bare Rh(111) surface, surface Rh atom (bonded to 9 Rh, and to C of the adsorbate; 0.1 Å above the adsorbate-free surface's top heavy atom; one of 2 alike) beside reacted Cr(CO)6 (split into C4CrO4 (on Rh) and 2 × CO (on Rh)), θ = 1.01 nm⁻²
functional: r2SCAN+rVV10
remark: other products may be lower
minimum bond distance r_min(Rh–Rh): 2.66 Å
longest Rh–Rh bond length: 2.72 Å
substrate–adsorbate bond distance d(Rh–C): 2.06 Å